DFT results

With DFT-PBEsol, we obtain for monoclinic (P21/c) HfO2 (clamped to the polar phase's (111) plane at 0% biaxial strain, in its own lowest orientation) (remark: not checked against measurements) a mean strain-clamped static permittivity, electronic plus ionic of 24.4, a static relative permittivity perpendicular to the film, strain fixed, long axis ~55° and twofold axis ~55° from the normal, normal in its acute angle of 20.8, a direction-averaged optical permittivity of 4.93, a smallest principal static relative permittivity, strain-clamped of 15.8, a median principal value of the static relative permittivity tensor, constant strain of 22.8 and a maximum principal static dielectric constant, strain-clamped of 34.7.
Calculations on hydroxylated wurtzite ZnO(10-10) with 3.0 terminal OH, 3.0 bridging OH and 3.0 H2O per nm², with MoO2Cl2 adsorbed (coverage 0.75 per nm², intact) with RPBE-D3//r2SCAN+rVV10 (remark: not checked against measurements; at best metastable, as a reacted form is lower in r2SCAN+rVV10; a bond of the surface opens) yield an Ead (negative values indicate attraction to the surface) of -1.04 eV.
With rev-vdW-DF2 on r2SCAN+rVV10 geometries, we obtain for the reaction Na-O + H2O → Na-OH + H-O of one molecule with one Na-O bond in amorphous Na2Si2O5 (at one 2.2 Å bond picked as typical, with the attacked Na bonded to 6 O, and the leaving O to 1 Si and 3 Na at angles of 93°, 103° and 124° to the bond) (remark: not checked against measurements; a learned potential made the glass; other bonds change too; the search is unsure in glasses with a metal) a pre-reactive complex energy relative to the separated reactants (free molecule and empty glass) of -0.67 eV.
With rev-vdW-DF2, we obtain for the band of the N-H stretch of hydrogen-bonded NH bonded to three Al (one mode per cell) at the reacting site after the step N-H* + HfCl4 → N-HfCl3* + HCl on AlN(10-10) fully covered with Al–NH2 and N–H groups (one adsorbate per top-layer Al or N) (0.9 nm² cell) (remark: the product may have lower forms) a harmonic frequency ω of 2993 cm⁻¹.
Calculations on the reaction Cu(cod)* → Cu* + cod* on Al-terminated θ-CuAl2(001) (cod: 1,5-cyclooctadiene) with rev-vdW-DF2 (remark: this method missed its lab check; the saddle has no imaginary mode on a rigid slab; the surface itself rearranges) yield an intrinsic activation energy of the surface step, from the adsorbed reactant of 0.67 eV.
With B2GP-PLYP-D3(BJ)//ωB97X-D3(BJ), we obtain for the reaction SiCl(OH)(g) → Si(OH)(g) + Cl(g) (remark: not checked against measurements) a 0 K bond dissociation energy of 4.57 eV.
Calculations on an Al_C center in diamond (C) (charge +1, 2 unpaired electrons, no free-carrier scattering) with HSE06 (partly with r2SCAN force constants) + T-matrix and Boltzmann transport (remark: the same calculation in r2SCAN missed its lab check on dopants that give free carriers; leaves out scattering by the defect's spin or reorientation; rough, as its spin state depends on the k-points) yield a critical defect concentration for a 10% drop in κL at 300 K of 1.3e+18 cm^-3 and a critical defect concentration for a 50% drop in κL at 300 K of 2.1e+19 cm^-3.
With PBEsol (partly with r2SCAN force constants) + T-matrix and Boltzmann transport, we obtain for a Mo_i center in 4H-SiC (4H polytype, neutral, 1e20 defects/cm³, 300 K, relaxation-time approximation) (remark: the same calculation in r2SCAN missed its lab check; from a small supercell, whose images affect the defect strongly; the force constants are rough) a frequency at which the cumulative κL reaches 50% of its total of 2.3 THz and a phonon MFP at 50% thermal conductivity accumulation of 1400 nm.